First-principles data

A (0 0 1) slab of Ta-W compound TaW6 (I4/mmm) (11.1 Å film) was studied in DFT-r2SCAN, where its surface formation energy equals 4.61 J/m^2.

Within WC, a (11-20) slab of BaPdGe2 (barium palladium germanide) (R-3m) (8.6 Å film) (remark: doubtful: it includes the strain energy of another functional's geometry) is found to have a surface formation energy of 0.79 J/m^2.

The (11-20) surface of La2RhSe (R-3m) (8.2 Å film) was studied in DFT-r2SCAN, where its surface formation energy equals 0.96 J/m^2.

A (1 0 0) slab of CaY2O2 (calcium yttrium oxide) (I4/mmm) (5.8 Å film) was studied in SevenNet-0 (machine-learned potential), where its surface formation energy equals 0.55 J/m^2.

Within PET-MAD-S 1.6 (machine-learned potential), a (0 0 1) slab of Pd2Te (palladium telluride) (I4/mmm) (8.2 Å film) is found to have a surface formation energy of 0.95 J/m^2.

Within N12, a (1 0 0) slab of CaPt2AlSi (calcium platinum aluminum silicide) (P4/nmm) (8.3 Å film) (remark: doubtful: it includes the strain energy of another functional's geometry) is found to have a surface formation energy of 1.26 J/m^2.

A (1 1 0) slab of Hf3CuC (hafnium copper carbide) (Cmcm) (9.5 Å film) was studied in DFT-HSE06 (remark: doubtful: it includes the strain energy of another functional's geometry), where its surface formation energy equals 2.43 J/m^2.

Within DFT-HSE06, a (0 0 1) slab of Hf2Mo2C3 (hafnium molybdenum carbide) (C2/m) (15.6 Å film) (remark: doubtful: it includes the strain energy of another functional's geometry) is found to have a surface formation energy of 2.43 J/m^2.